Compound; Space group; System; Theory; Result
ZrSnS₂TeSe; Pm, No. 6; periodic 1/1 multilayer; r²SCAN+D3(BJ); "mean distance from Se to its 3 nearest neighbours 2.715 Å; mean distance from Te to its 3 nearest neighbours 2.935 Å"
Ta₂Te₂Se₃S₃; Pm, No. 6; periodic 1/1 multilayer; DFT-PBEsol; "mean distance from Se to its 3 nearest neighbours 2.648 Å; mean distance from S to its 3 nearest neighbours 2.585 Å"
ZrTiSe₂S₂; Pm, No. 6; periodic 1/1 multilayer; r²SCAN+D3(BJ); "mean distance from Se to its 3 nearest neighbours 2.627 Å; mean distance from S to its 3 nearest neighbours 2.487 Å"
ZrSnS2Se2; Cc; -; DFT-PBEsol; mean distance from Se to its 3 nearest neighbours 2.710 Å
Rb₂Pt₃Se₂S₂; Fmm2, No. 42; periodic 1/1 multilayer; DFT-r2SCAN; mean distance from Se to its 3 nearest neighbours 2.477 Å
In₂SeS; Pmn2₁, No. 31; periodic 2/2 multilayer; DFT-r2SCAN; mean distance from Se to its 3 nearest neighbours 2.663 Å
GaBiSe; C2/m, No. 12; -; HSE06+D3; mean distance from Se to its 3 nearest neighbours 2.515 Å